| compound | system | functional | remark | result |
|---|---|---|---|---|
| vacuum-separated HfO₂ (-111) slab containing 6 cation layers and constructed from the monoclinic structure (space group P21/c) | with 2 H2O taken up on each face, doped with 1 Al for Hf and 1 interstitial H per 44 Å² cell, dopants in the outermost cation layer | r²SCAN+rVV10 | not checked against measurements | mean effective coordination number (ECoN) of Al 4.8; average Al bond length 1.871 Å; mean QTAIM charge of Al 2.50 e; shortest Al–H distance 3.05 Å; mean change in the vectors of bonds distant from the dopant sites 0.00 Å |
| a free-standing (101) film of 6 cation layers cut from tetragonal (P42/nmc) ZrO2 | indexed on a 3.6 × 3.6 × 5.2 Å cell, 1×2 cell, bare, doped with 2 Al for Zr and 1 O vacancy per 91 Å² cell, dopants in the middle layers | r²SCAN+rVV10 | not checked against measurements | mean effective coordination number (ECoN) of Al 4.0; average Al bond length 1.820 Å; mean QTAIM charge of Al 2.50 e; Al–Al NN distance 5.14 Å; min. V_O–Al spacing 4.06 Å; mean change in the vectors of bonds distant from the dopant sites 0.12 Å |